Computed values

Crystal & System & Functional & Remark & Length of the shortest adsorbate-to-surface C-Ta bond [Å] \\
\hline
Ta(110) with adsorbed CO$_{2}$ and no other surface species or termination layer & coverage 0.81 per nm², intact & rev-vdW-DF2 & at best metastable, as a reacted form is lower in r2SCAN+rVV10 & 2.16 \\